Relaxed structures from a DFT study of a Si vacancy near the interface of SiO2 on Si0.5Ge0.5(001) strained to Si

They can include metastable forms and reference structures, such as a clean host or a free molecule. Learned potentials proposed many of the starting structures, and made any amorphous part.

A periodic cell (Ge44H6O69Si88, net moment 2 μB), relaxed in r2SCAN:
207
Lattice="10.8886 0 0 0 10.8886 0 0.5626 0.159 30.5215" pbc="T T T"
O 2.864 8.15 0.134
O 8.38 2.657 0.251
Si 4.4 4.138 0.629
Si 1.694 7.074 0.586
Si 3.936 9.311 0.625
Si 1.325 1.218 0.706
Si 9.14 9.092 0.742
Si 7.285 1.532 0.762
Si 9.452 3.771 0.836
Si 7.505 7.335 0.756
Si 2.803 5.385 1.866
Ge 5.624 8.219 1.933
Ge 5.721 2.788 2.047
Si 8.316 5.482 1.994
Ge 0.14 8.22 1.961
Si 2.814 10.861 2.011
Si 8.282 10.81 2.113
Ge 0.115 2.619 2.166
Ge 4.208 6.758 3.3
Ge 4.224 1.376 3.363
Si 1.54 4.067 3.389
Ge 9.716 6.779 3.427
Si 1.49 9.535 3.434
Ge 9.63 1.252 3.55
Si 7.023 4.147 3.47
Si 6.879 9.542 3.477
Si 2.877 8.156 4.746
Si 2.893 2.756 4.791
Si 8.332 2.752 4.847
Ge 0.176 5.377 4.844
Ge 5.559 5.429 4.823
Si 8.302 8.18 4.787
Ge 0.145 10.795 4.929
Ge 5.542 10.887 4.874
Ge 1.553 1.368 6.22
Ge 6.986 1.383 6.247
Si 4.204 4.083 6.233
Ge 1.571 6.784 6.216
Ge 6.977 6.811 6.222
Si 4.157 9.5 6.213
Si 9.669 4.054 6.256
Si 9.603 9.47 6.266
Ge 5.615 2.783 7.636
Si 8.307 5.397 7.622
Ge 11.02 8.136 7.618
Ge 5.576 8.202 7.631
Si 2.844 10.843 7.624
Ge 0.165 2.728 7.666
Si 2.873 5.399 7.662
Si 8.303 10.853 7.661
Ge 4.21 1.372 8.972
Ge 9.647 6.748 9.043
Si 1.484 9.498 9.002
Ge 9.661 1.339 9.088
Si 1.553 4.039 9.075
Si 7 4.092 9.071
Ge 4.211 6.805 9.068
Si 6.942 9.534 9.055
Si 2.833 8.226 10.434
Si 8.292 8.165 10.404
Ge 5.527 10.891 10.436
Si 2.901 2.675 10.462
Si 8.318 2.737 10.489
Ge 5.604 5.416 10.483
Ge 11.047 5.362 10.46
Ge 11.079 10.825 10.493
Ge 1.541 6.781 11.841
Si 9.605 9.478 11.809
Si 3.922 9.796 11.81
Ge 1.878 1.029 11.904
Ge 6.9 1.391 11.876
Si 9.741 3.991 11.89
Si 4.219 4.052 11.859
Ge 6.948 6.866 11.882
Si 2.918 5.41 13.242
Ge 10.964 8.122 13.208
Ge 5.423 8.41 13.182
Si 8.225 10.802 13.166
Ge 0.364 2.554 13.264
Si 8.356 5.403 13.285
Ge 5.537 2.774 13.379
Ge 9.631 1.228 14.492
Ge 4.255 6.877 14.603
Si 1.452 9.441 14.553
Si 1.629 4.057 14.655
Si 7.017 4.138 14.729
Si 6.886 9.566 14.66
Ge 9.641 6.782 14.76
Ge 4.152 1.431 14.886
Si 8.394 2.659 15.938
Si 10.955 10.713 15.866
Si 2.798 8.187 15.958
Ge 11.141 5.38 16.069
Ge 5.824 5.733 16.085
Si 8.248 8.247 16.062
Ge 5.615 10.907 16.192
Si 3.042 3.027 16.272
O 1.077 0.893 16.59
Si 10.081 3.618 17.233
Si 7.332 1.179 17.415
Si 4.249 4.655 17.379
Si 1.835 6.595 17.387
Si 3.98 9.604 17.364
Si 9.434 9.759 17.365
Si 0.799 2.012 17.726
O 2.288 2.676 17.741
Ge 6.951 7.187 17.774
O 3.086 5.683 17.935
O 8.424 10.944 17.922
H 3.064 10.553 18.058
H 9.635 4.022 18.576
O 6.823 2.039 18.707
O 5.052 4.038 18.652
O 1.105 7.223 18.698
O 9.976 8.958 18.694
Si 5.343 8.556 18.895
O 11.208 1.214 19.05
Si 6.346 3.424 19.392
O 7.579 4.484 19.448
Si 10.641 7.678 19.443
O 9.61 6.416 19.479
Si 8.028 6.04 19.663
O 5.944 9.852 19.735
O 4.778 7.526 20.053
Si 10.93 1.248 20.637
O 5.869 3.106 20.886
O 11.064 8.149 20.931
O 9.341 1.19 21.002
O 0.681 2.619 21.17
O 7.752 6.356 21.247
Si 5.65 10.415 21.231
O 4.656 0.796 21.291
O 0.712 10.79 21.259
O 3.275 2.986 21.507
Si 4.729 2.352 21.74
Si 4.58 7.676 21.659
O 7.048 10.906 21.85
O 1.603 4.98 21.902
Si 10.945 9.447 21.89
O 3.053 7.28 22.01
Si 8.605 0.259 22.118
Si 1.798 3.36 22.062
O 4.947 9.207 22.063
O 9.361 9.716 22.134
O 5.535 6.683 22.495
Si 7.035 6.122 22.687
Si 2.342 6.081 22.829
O 7.012 4.559 23.137
O 5.223 2.539 23.274
O 0.791 9.165 23.291
O 8.756 0.964 23.557
O 1.541 2.833 23.566
O 3.485 5.248 23.618
O 1.35 6.693 23.94
O 7.735 6.971 23.877
Si 6.226 3.509 24.103
H 2 3.237 24.309
Si 0.682 8.066 24.466
O 10.04 7.751 24.793
Si 8.106 1.21 25.007
O 7.225 2.567 24.953
O 5.364 4.377 25.166
Si 3.936 5.12 25.154
Si 8.6 7.219 25.221
O 7.201 10.804 25.427
O 2.771 4.195 25.813
O 4.046 6.574 25.836
O 1.398 8.621 25.785
O 9.336 1.435 26.033
O 8.734 5.81 26.027
O 7.963 8.362 26.186
O 5.445 8.832 26.203
Si 6.89 9.555 26.422
H 2.844 10.611 26.383
O 0.783 2.675 26.663
Si 4.559 7.665 26.919
Si 2.165 9.44 26.946
Si 2.059 3.557 27.115
Si 10.179 2.23 27.151
O 9.387 3.609 27.496
Si 8.992 5.187 27.5
O 3.272 8.406 27.57
O 3.148 2.615 27.844
O 5.309 4.165 27.919
O 6.925 10.169 27.927
O 5.438 6.845 28.016
O 1.649 4.772 28.087
O 1.102 9.944 28.062
O 5.413 1.461 28.248
O 10.209 6.035 28.19
O 7.628 5.352 28.346
O 10.373 1.184 28.382
Si 4.598 2.829 28.52
Si 6.042 5.457 28.599
Si 6.173 0.234 28.997
Si 0.603 5.53 29.053
Si 11.031 10.756 29.079
O 9.915 9.74 29.685
O 1.421 6.723 29.778
H 7.768 7.265 29.847
O 5.101 10.223 29.818
O 7.262 0.909 29.975
O 4.448 3.129 30.107
O 10.925 4.465 30.117
H 2.466 2.263 30.22
O 5.763 5.39 30.202
O 0.961 0.311 30.396

A periodic cell (Ge44H6O69Si88, charge +1, net moment 1 μB), relaxed in r2SCAN:
207
Lattice="10.8886 0 0 0 10.8886 0 0.5626 0.159 30.5215" pbc="T T T"
O 2.866 8.152 0.143
O 8.383 2.661 0.259
Si 4.399 4.141 0.628
Si 1.693 7.077 0.584
Si 3.937 9.315 0.626
Si 1.322 1.223 0.707
Si 9.139 9.095 0.743
Si 7.286 1.535 0.761
Si 9.454 3.775 0.838
Si 7.504 7.337 0.76
Si 2.803 5.388 1.869
Ge 5.624 8.223 1.938
Ge 5.722 2.792 2.047
Si 8.316 5.486 2
Ge 0.14 8.223 1.962
Si 2.813 10.864 2.015
Si 8.284 10.813 2.116
Ge 0.116 2.625 2.173
Ge 4.208 6.76 3.301
Ge 4.227 1.382 3.362
Si 1.542 4.073 3.393
Ge 9.719 6.783 3.43
Si 1.49 9.536 3.435
Si 7.024 4.147 3.473
Si 6.881 9.545 3.479
Ge 9.631 1.255 3.552
Si 2.879 8.158 4.75
Si 2.896 2.76 4.794
Ge 0.177 5.383 4.849
Ge 5.557 5.431 4.825
Si 8.306 8.185 4.791
Si 8.334 2.755 4.852
Ge 0.147 10.798 4.931
Ge 5.544 10.892 4.875
Ge 1.558 1.368 6.219
Si 4.206 4.085 6.238
Ge 1.575 6.785 6.223
Ge 6.98 6.811 6.218
Si 4.16 9.504 6.212
Ge 6.992 1.382 6.252
Si 9.674 4.056 6.259
Si 9.609 9.472 6.271
Ge 5.615 2.784 7.638
Si 8.309 5.4 7.621
Ge 11.025 8.142 7.626
Ge 5.579 8.205 7.626
Si 2.848 10.845 7.627
Ge 0.173 2.729 7.664
Si 2.873 5.4 7.672
Si 8.31 10.855 7.668
Ge 4.212 1.37 8.975
Ge 9.651 6.749 9.041
Si 1.497 9.501 9.012
Ge 9.679 1.341 9.091
Si 1.554 4.034 9.083
Si 7.005 4.091 9.065
Ge 4.218 6.809 9.063
Si 6.948 9.529 9.05
Si 2.84 8.224 10.442
Si 8.294 8.163 10.402
Ge 5.531 10.888 10.432
Si 2.906 2.671 10.472
Si 8.328 2.741 10.479
Ge 5.609 5.421 10.474
Ge 11.044 5.363 10.459
Ge 0.202 10.824 10.509
Si 4.219 4.067 11.848
Ge 1.546 6.773 11.84
Si 9.606 9.475 11.808
Si 3.964 9.767 11.815
Ge 1.879 1.045 11.937
Ge 6.926 1.378 11.857
Si 9.735 3.996 11.889
Ge 6.957 6.857 11.877
Si 2.918 5.409 13.248
Ge 10.95 8.101 13.197
Ge 5.443 8.388 13.183
Si 8.233 10.8 13.17
Ge 0.347 2.565 13.259
Ge 5.587 2.805 13.326
Si 8.353 5.401 13.286
Ge 9.63 1.233 14.495
Ge 4.252 6.878 14.606
Si 1.414 9.409 14.561
Si 1.608 4.066 14.65
Si 6.897 9.555 14.655
Si 7.026 4.144 14.759
Ge 9.631 6.775 14.774
Ge 4.284 1.549 14.93
Si 8.407 2.661 15.949
Si 10.949 10.718 15.87
Si 2.794 8.187 15.957
Ge 11.13 5.377 16.081
Ge 5.826 5.749 16.086
Si 8.242 8.237 16.07
Ge 5.612 10.879 16.186
Si 3.017 3.04 16.263
O 1.082 0.893 16.586
Si 10.088 3.612 17.256
Si 7.333 1.186 17.418
Si 4.253 4.668 17.39
Si 1.821 6.597 17.392
Si 3.961 9.61 17.37
Si 9.427 9.752 17.376
Si 0.807 2.002 17.738
O 2.299 2.672 17.735
Ge 6.947 7.189 17.794
O 3.072 5.674 17.928
O 8.405 10.933 17.915
H 3.052 10.573 18.049
H 9.638 4.013 18.599
O 6.811 2.039 18.701
O 5.047 4.033 18.65
O 1.101 7.229 18.7
O 9.974 8.959 18.7
Si 5.331 8.565 18.905
O 11.217 1.198 19.052
Si 6.342 3.422 19.402
O 7.573 4.483 19.437
O 9.607 6.417 19.473
Si 10.638 7.68 19.458
Si 8.03 6.034 19.68
O 5.934 9.862 19.729
O 4.759 7.531 20.047
Si 10.939 1.242 20.646
O 5.867 3.104 20.89
O 11.061 8.149 20.941
O 9.348 1.188 21.002
O 0.693 2.618 21.157
Si 5.65 10.418 21.237
O 4.655 0.798 21.293
O 7.758 6.346 21.257
O 0.72 10.785 21.264
O 3.279 2.992 21.509
Si 4.571 7.674 21.661
Si 4.727 2.351 21.752
O 7.054 10.905 21.839
O 1.602 4.981 21.903
Si 10.949 9.446 21.906
O 3.046 7.28 22.011
Si 8.608 0.261 22.125
Si 1.799 3.362 22.065
O 4.949 9.204 22.058
O 9.366 9.718 22.142
O 5.532 6.675 22.479
Si 7.029 6.117 22.699
Si 2.338 6.08 22.836
O 7.006 4.554 23.14
O 5.226 2.533 23.281
O 0.797 9.163 23.303
O 8.751 0.971 23.559
O 1.535 2.826 23.562
O 3.485 5.249 23.622
O 1.347 6.69 23.947
O 7.716 6.971 23.887
Si 6.225 3.507 24.115
H 1.985 3.227 24.313
Si 0.675 8.06 24.477
O 10.029 7.746 24.777
Si 8.105 1.21 25.014
O 7.226 2.568 24.964
O 5.36 4.377 25.172
Si 3.932 5.12 25.16
Si 8.593 7.218 25.227
O 7.2 10.803 25.426
O 2.766 4.193 25.813
O 4.042 6.574 25.841
O 1.376 8.608 25.806
O 9.334 1.431 26.04
O 8.731 5.81 26.032
O 7.965 8.364 26.192
O 5.445 8.831 26.203
Si 6.889 9.555 26.423
H 2.83 10.605 26.367
O 0.781 2.673 26.665
Si 4.557 7.668 26.921
Si 2.159 9.438 26.95
Si 2.055 3.556 27.117
Si 10.177 2.23 27.155
O 9.386 3.61 27.503
Si 8.989 5.187 27.505
O 3.272 8.411 27.573
O 3.143 2.617 27.851
O 5.303 4.17 27.926
O 6.922 10.171 27.929
O 5.436 6.85 28.022
O 1.645 4.774 28.087
O 1.109 9.951 28.075
O 10.204 6.037 28.2
O 5.413 1.466 28.255
O 10.371 1.189 28.392
O 7.625 5.353 28.353
Si 4.594 2.832 28.524
Si 6.039 5.461 28.601
Si 6.174 0.237 28.997
Si 0.602 5.534 29.053
Si 11.031 10.761 29.084
O 9.915 9.741 29.69
O 1.422 6.725 29.781
O 5.104 10.228 29.826
H 7.766 7.262 29.852
O 7.264 0.91 29.979
O 4.446 3.13 30.114
O 10.932 4.472 30.128
H 2.461 2.27 30.223
O 5.762 5.395 30.208
O 0.952 0.314 30.411

A periodic cell (Ge44H6O69Si88, charge -4), relaxed in r2SCAN:
207
Lattice="10.8886 0 0 0 10.8886 0 0.5626 0.159 30.5215" pbc="T T T"
O 2.838 8.175 0.09
O 8.366 2.672 0.233
Si 1.679 7.112 0.624
Si 4.374 4.143 0.678
Si 3.898 9.326 0.652
Si 1.331 1.282 0.75
Si 7.269 1.566 0.799
Si 7.482 7.382 0.802
Si 9.102 9.122 0.777
Si 9.417 3.78 0.884
Si 2.769 5.398 1.871
Si 8.293 5.497 2.003
Ge 0.109 8.255 1.975
Ge 5.589 8.258 1.952
Si 2.798 10.887 2.016
Ge 5.71 2.816 2.081
Si 8.248 10.823 2.13
Ge 0.073 2.624 2.202
Ge 4.182 6.773 3.315
Ge 4.204 1.392 3.382
Si 1.527 4.066 3.396
Ge 9.696 6.792 3.443
Si 1.487 9.552 3.435
Si 7.027 4.167 3.495
Si 6.865 9.55 3.499
Ge 9.585 1.259 3.591
Si 2.857 8.184 4.743
Si 2.87 2.768 4.799
Ge 5.545 5.43 4.841
Si 8.28 8.194 4.792
Si 8.304 2.776 4.872
Ge 0.161 5.379 4.854
Ge 0.129 10.793 4.94
Ge 5.525 10.89 4.893
Ge 1.532 1.379 6.24
Ge 1.555 6.817 6.215
Ge 6.963 6.827 6.244
Si 4.136 9.503 6.237
Ge 6.964 1.393 6.269
Si 4.184 4.082 6.252
Si 9.649 4.064 6.279
Si 9.577 9.475 6.278
Si 2.851 5.421 7.648
Si 8.286 5.4 7.639
Ge 11.002 8.154 7.635
Si 2.822 10.844 7.644
Ge 11.02 2.734 7.688
Ge 5.577 2.776 7.665
Ge 5.56 8.213 7.657
Si 8.276 10.849 7.669
Ge 4.186 1.354 9.016
Si 1.471 9.505 9.033
Ge 9.624 1.323 9.106
Si 1.546 4.071 9.052
Si 6.979 4.09 9.085
Ge 9.631 6.75 9.064
Ge 4.178 6.806 9.085
Si 6.931 9.546 9.089
Si 2.86 2.713 10.444
Si 8.293 8.175 10.429
Si 8.274 2.719 10.509
Ge 5.581 5.409 10.499
Ge 11.037 5.362 10.474
Si 2.831 8.239 10.468
Ge 5.456 10.831 10.499
Ge 11.069 10.854 10.512
Si 9.628 9.466 11.84
Ge 1.879 1.088 11.909
Ge 6.836 1.381 11.906
Si 4.215 4.026 11.878
Si 9.705 3.99 11.894
Ge 1.514 6.8 11.867
Ge 6.936 6.866 11.894
Si 3.816 9.805 11.943
Ge 0.33 2.582 13.241
Si 2.908 5.406 13.239
Ge 5.409 8.386 13.19
Si 8.211 10.79 13.163
Si 8.34 5.399 13.275
Ge 11.035 8.195 13.304
Ge 5.434 2.697 13.466
Si 1.722 9.621 14.379
Ge 9.658 1.185 14.483
Ge 4.235 6.868 14.631
Ge 3.88 1.16 14.714
Si 1.642 4.036 14.655
Si 7 4.101 14.679
Ge 9.657 6.774 14.72
Si 6.867 9.557 14.67
Si 11.041 10.621 15.784
Si 8.385 2.625 15.903
Si 2.74 8.195 15.95
Si 8.253 8.221 16.039
Ge 11.151 5.374 16.055
Ge 5.81 5.674 16.072
Si 3.085 2.923 16.219
Ge 5.582 10.952 16.159
O 1.059 0.811 16.638
Si 10.076 3.593 17.183
Si 4.23 4.577 17.333
Si 3.993 9.582 17.341
Si 9.476 9.732 17.291
Si 7.344 1.134 17.383
Si 1.86 6.567 17.376
Si 0.794 1.996 17.687
O 2.282 2.645 17.718
Ge 6.936 7.161 17.74
O 3.094 5.625 17.935
O 8.479 10.925 17.892
H 3.105 10.507 18.111
H 9.638 3.979 18.541
O 5.047 3.974 18.634
O 6.876 2 18.718
O 1.127 7.148 18.733
O 10.011 8.931 18.656
Si 5.348 8.533 18.862
O 11.211 1.265 19.073
Si 6.355 3.386 19.354
Si 10.647 7.646 19.403
O 7.568 4.467 19.478
O 9.602 6.398 19.496
Si 8.007 6.037 19.627
O 5.962 9.812 19.76
O 4.782 7.517 20.064
Si 10.909 1.252 20.631
O 5.868 3.072 20.867
O 11.047 8.132 20.915
O 9.318 1.188 21.012
O 7.742 6.356 21.242
Si 5.64 10.392 21.225
O 4.637 0.771 21.301
O 0.647 2.596 21.258
O 0.68 10.784 21.256
O 3.262 2.967 21.511
Si 4.726 2.335 21.713
Si 4.579 7.669 21.651
O 1.596 4.962 21.931
Si 10.916 9.428 21.854
O 7.02 10.907 21.885
O 3.051 7.271 22.024
Si 8.585 0.245 22.112
Si 1.797 3.342 22.089
O 4.934 9.198 22.085
O 9.333 9.697 22.119
O 5.523 6.679 22.516
Si 7.03 6.124 22.67
Si 2.337 6.076 22.837
O 7.005 4.559 23.135
O 5.21 2.537 23.258
O 0.759 9.158 23.269
O 8.761 0.933 23.563
O 1.584 2.834 23.61
O 3.473 5.245 23.639
O 1.339 6.695 23.945
O 7.723 6.962 23.883
Si 6.213 3.504 24.083
H 2.041 3.267 24.339
Si 0.664 8.072 24.452
O 10.026 7.751 24.793
O 7.219 2.561 24.926
Si 8.109 1.21 25.004
O 5.355 4.36 25.162
Si 3.94 5.125 25.17
Si 8.583 7.222 25.227
O 7.201 10.815 25.447
O 2.768 4.228 25.849
O 4.075 6.589 25.825
O 1.382 8.644 25.763
O 9.341 1.465 26.016
O 8.724 5.823 26.043
O 7.954 8.376 26.186
O 5.442 8.851 26.231
H 2.849 10.604 26.369
Si 6.888 9.572 26.455
O 0.779 2.703 26.672
Si 4.557 7.673 26.934
Si 2.148 9.449 26.942
Si 10.173 2.248 27.158
Si 2.05 3.581 27.153
O 9.369 3.623 27.486
Si 8.982 5.202 27.525
O 3.247 8.399 27.549
O 3.143 2.631 27.858
O 5.298 4.175 27.922
O 6.926 10.191 27.95
O 5.427 6.848 28.024
O 1.083 9.97 28.033
O 1.627 4.79 28.117
O 5.396 1.46 28.235
O 10.204 6.044 28.197
O 7.609 5.36 28.347
O 10.357 1.191 28.365
Si 4.598 2.833 28.543
Si 6.025 5.46 28.633
Si 6.158 0.25 29.034
Si 0.584 5.547 29.106
Si 11.042 10.784 29.097
O 9.939 9.776 29.707
O 1.402 6.746 29.798
O 5.081 10.228 29.821
H 7.725 7.282 29.896
O 7.232 0.963 29.986
O 4.473 3.126 30.118
O 10.886 4.476 30.137
O 5.737 5.392 30.218
O 1.028 0.389 30.339
H 2.452 2.384 30.302

A periodic cell (Ge44H6O69Si88, charge -3, net moment 1 μB), relaxed in r2SCAN:
207
Lattice="10.8886 0 0 0 10.8886 0 0.5626 0.159 30.5215" pbc="T T T"
O 2.846 8.168 0.124
O 8.36 2.671 0.245
Si 1.68 7.092 0.608
Si 3.919 9.327 0.64
Si 1.311 1.26 0.716
Si 4.388 4.152 0.653
Si 7.267 1.55 0.785
Si 7.489 7.364 0.771
Si 9.13 9.114 0.762
Si 9.426 3.786 0.853
Si 2.786 5.399 1.881
Si 8.298 5.504 2.004
Ge 0.127 8.24 1.98
Ge 5.603 8.237 1.956
Si 2.799 10.894 2.008
Ge 5.703 2.804 2.071
Si 8.265 10.829 2.133
Ge 0.082 2.634 2.188
Ge 4.186 6.774 3.328
Ge 4.199 1.392 3.388
Si 1.517 4.085 3.411
Ge 9.696 6.797 3.446
Si 1.476 9.573 3.442
Si 7.007 4.172 3.49
Si 6.861 9.563 3.502
Ge 9.596 1.275 3.586
Si 2.864 2.769 4.817
Si 2.855 8.193 4.761
Si 8.289 8.202 4.812
Si 8.293 2.776 4.885
Ge 0.162 5.408 4.874
Ge 5.539 5.44 4.855
Ge 5.523 10.907 4.902
Ge 0.135 10.825 4.955
Ge 1.552 6.84 6.241
Ge 6.956 6.838 6.247
Si 4.131 9.525 6.248
Ge 1.531 1.395 6.273
Ge 6.938 1.411 6.296
Si 4.175 4.09 6.263
Si 9.652 4.072 6.279
Si 9.593 9.494 6.292
Si 8.283 5.414 7.64
Ge 5.521 2.759 7.717
Ge 11.021 2.759 7.714
Si 2.84 5.422 7.662
Ge 0.144 8.209 7.678
Ge 5.555 8.223 7.664
Si 2.821 10.854 7.679
Si 8.297 10.891 7.675
Ge 9.63 6.788 9.042
Ge 9.69 1.289 9.137
Ge 4.051 1.423 9.119
Si 1.581 4.054 9.098
Si 6.965 4.093 9.075
Ge 4.184 6.803 9.082
Si 1.438 9.606 9.121
Si 6.932 9.575 9.07
Ge 11.029 5.383 10.432
Si 2.822 8.235 10.441
Si 8.309 8.214 10.418
Ge 5.508 10.924 10.448
Si 8.319 2.743 10.461
Ge 5.564 5.386 10.505
Ge 0.414 0.258 10.71
Si 2.552 2.568 10.653
Si 9.683 9.573 11.718
Si 4.112 3.987 11.788
Ge 1.531 6.782 11.842
Ge 7.007 6.819 11.847
Ge 6.914 1.403 11.879
Si 9.763 3.971 11.868
Si 4.07 9.655 11.851
Ge 0.548 2.469 12.981
Si 8.278 10.805 13.139
Ge 2.591 0.244 13.208
Si 2.917 5.387 13.226
Si 8.383 5.37 13.24
Ge 10.946 8.155 13.171
Ge 5.554 8.296 13.163
Ge 5.505 2.791 13.342
Ge 9.733 1.274 14.386
Si 1.471 9.443 14.531
Si 1.6 4.007 14.585
Ge 4.271 6.851 14.575
Si 6.934 9.556 14.625
Si 7.027 4.118 14.677
Ge 9.661 6.766 14.705
Ge 4.142 1.369 14.81
Si 10.936 10.7 15.825
Si 8.412 2.621 15.864
Si 2.804 8.151 15.937
Ge 11.16 5.362 16.026
Si 8.278 8.226 16.032
Ge 5.827 5.688 16.063
Ge 5.642 10.895 16.15
Si 3.043 3.001 16.195
O 1.085 0.831 16.601
Si 10.075 3.601 17.171
Si 4.246 4.601 17.327
Si 3.998 9.59 17.319
Si 9.445 9.747 17.326
Si 7.356 1.158 17.366
Si 1.852 6.555 17.355
Si 0.801 2.006 17.667
O 2.29 2.66 17.692
Ge 6.951 7.17 17.728
O 3.095 5.632 17.923
O 8.432 10.921 17.922
H 3.101 10.526 18.058
H 9.638 3.977 18.532
O 5.045 3.995 18.632
O 6.862 2.022 18.684
O 1.127 7.177 18.695
O 10.002 8.95 18.676
Si 5.356 8.539 18.846
O 11.223 1.254 19.041
Si 6.357 3.404 19.343
Si 10.655 7.656 19.398
O 7.574 4.479 19.458
O 9.614 6.404 19.48
Si 8.02 6.045 19.616
O 5.955 9.828 19.73
O 4.781 7.526 20.039
Si 10.924 1.251 20.606
O 5.88 3.079 20.854
O 11.07 8.13 20.907
O 9.334 1.191 20.99
O 0.665 2.601 21.213
O 7.752 6.364 21.226
Si 5.647 10.401 21.205
O 0.696 10.786 21.233
O 4.645 0.779 21.284
O 3.275 2.977 21.493
Si 4.584 7.675 21.631
Si 4.735 2.342 21.699
Si 10.932 9.433 21.84
O 1.605 4.97 21.901
O 7.034 10.908 21.851
O 3.056 7.279 22.004
Si 8.598 0.248 22.088
Si 1.803 3.349 22.058
O 4.946 9.203 22.061
O 9.347 9.701 22.097
O 5.529 6.683 22.491
Si 7.036 6.129 22.652
Si 2.34 6.082 22.812
O 7.011 4.567 23.121
O 5.218 2.542 23.244
O 0.766 9.168 23.259
O 8.762 0.934 23.542
O 1.576 2.841 23.578
O 3.476 5.253 23.619
O 1.337 6.697 23.918
O 7.732 6.971 23.862
Si 6.22 3.51 24.069
H 2.038 3.266 24.306
Si 0.672 8.074 24.435
O 10.035 7.759 24.79
O 7.227 2.567 24.913
Si 8.11 1.211 24.982
O 5.359 4.366 25.146
Si 3.941 5.127 25.148
Si 8.589 7.226 25.206
O 7.199 10.817 25.427
O 1.401 8.636 25.745
O 2.77 4.223 25.824
O 4.067 6.585 25.819
O 9.34 1.457 26.002
O 8.726 5.823 26.02
O 7.952 8.374 26.169
O 5.438 8.851 26.213
Si 6.886 9.571 26.428
H 2.838 10.613 26.386
O 0.782 2.695 26.659
Si 4.556 7.673 26.918
Si 2.147 9.441 26.934
Si 10.174 2.243 27.138
Si 2.057 3.575 27.125
O 9.375 3.62 27.472
Si 8.989 5.201 27.497
O 3.252 8.399 27.549
O 3.15 2.627 27.835
O 5.31 4.172 27.911
O 6.926 10.188 27.927
O 5.432 6.85 28.011
O 1.065 9.939 28.026
O 1.641 4.782 28.098
O 5.404 1.466 28.243
O 10.213 6.044 28.17
O 7.621 5.364 28.333
O 10.359 1.186 28.353
Si 4.598 2.839 28.529
Si 6.036 5.462 28.608
Si 6.165 0.243 29.013
Si 0.591 5.542 29.071
Si 11.025 10.768 29.074
O 9.911 9.768 29.692
O 1.408 6.736 29.782
O 5.091 10.219 29.807
H 7.751 7.306 29.855
O 7.249 0.932 29.977
O 4.45 3.145 30.104
O 10.886 4.471 30.105
H 2.429 2.341 30.245
O 5.754 5.396 30.2
O 1.002 0.348 30.339
